DFT results

Nb in place of one Ir atom 2.3 Å below the Al/Ir-terminated IrAl(110) surface was studied in rev-vdW-DF2, where its height h of Nb above the top atoms of the bare surface equals -1.84 Å, its off-center displacement of Nb equals 0.50 Å, its d_min(Nb–Ir) equals 2.52 Å, its d_min(Nb–Al) equals 2.78 Å, its Bader charge on Nb equals 0.94 e and its maximum host-atom displacement Δr_max equals 0.48 Å.